First-principles data

## α-lithium nitride, $\mathrm{Pb_{Li}}$ center (6-fold site), substituted fraction x = 1/24
LAK results
remark: doubtful: it includes the strain energy of another functional's geometry
substitution energy E$_{sub}$: 3.15 eV

## Nb$_{3}$AsP$_{2}$ (No. 5), $\mathrm{Si_{P}}$ center (site 1 of 3), 25% Si doping
GGA-PBE results
lattice parameter a: 4.818 Å
lattice constant b: 11.53 Å
c: 7.613 Å
average distance from the impurity site to the 6 nearest atoms: 2.600 Å
relative change in mean atomic volume: 1.138 %

## HgCd$_{5}$S$_{6}$ (No. 6), neutral $\mathrm{V_{Cd}}$ center (site 3 of 5), 24-atom supercell, elemental reference states
GGA-PBEsol results
energy of formation: 3.85 eV

## Al$_{4}$GaAs$_{5}$ (No. 44)
GGA-PBE results
calculated direct band gap: 1.382 eV

## AlCrNbC (No. 187), (11$\bar{2}$0) slab, 4.5 Å thick film
GGA-PBEsol results
average DOS within approximately ±0.2 eV of the Fermi level: 0.871 states/eV per atom

## gallium arsenide (GaAs) (No. 156), $\mathrm{Al_{Ga}}$ center, substituted fraction x = 1/18
PET-OMat-S (machine-learned potential) results
substitution energy E$_{sub}$: -0.29 eV

## zirconium monotelluride (ZrTe) (No. 187), (11$\bar{2}$0) slab, 3.8 Å thick film
GGA-PBE results
avg. NN distance r$_{NN}$: 2.958 Å
film thickness t from the outermost nuclear positions: 3.011 Å
shortest interatomic distance: 2.958 Å

## TiWGe$_{2}$ (No. 25), $\mathrm{Ga_{Ge}}$ center (next to 6 Ge, 2 Ti and 4 W), 25% Ga doping
GGA-PBEsol results
average DOS within approximately ±0.4 eV of the Fermi level: 0.522 states/eV per atom

## 2H-silver, (0001) slab, 19.1 Å thick film
LDA+SOC results
calculated bandgap: 0.00 eV
measured: bulk Ag (phase not stated): band gap = 0 eV (a metal, no gap)

## ZnCd$_{3}$TeSe$_{3}$ (No. 160)
PBE+D3(BJ) results
remark: doubtful: it includes the strain energy of another functional's geometry
formation energy from the elements: -0.50 eV per atom

## lutetium oxyfluoride (LuOF) (No. 166), (0001) slab, 6.2 Å thick film
HSE06@PBE results
calculated direct band gap: 6.432 eV

## ReSTe (No. 216), (001) slab, 5.0 Å thick film
r²SCAN results
surface energy σ: 0.59 J/m²

## NiCoSi$_{4}$ (No. 166), $\mathrm{Cu_{Ni}}$ center, substituted fraction x = 1/4
GGA-PBE results
remark: doubtful: it includes the strain energy of another functional's geometry
substitution energy E$_{sub}$: 1.75 eV

## FeCuBaYO$_{5}$ (No. 99), $\mathrm{N_{O}}$ center (5-fold site), 5% N doping
GGA-PBEsol results
remark: doubtful
average DOS within approximately ±0.4 eV of the Fermi level: 0.279 states/eV per atom
spin polarization near the Fermi level: -16.85 %

## R8 germanium, $\mathrm{P_{Ge}}$ center (site 2 of 2), substituted fraction x = 1/32
GGA-PBEsol results
substitution energy E$_{sub}$: 0.21 eV

## TiZrSi$_{2}$ (No. 31)
PET-MAD-S 1.6 (machine-learned potential) results
formation energy from the elements: -0.88 eV per atom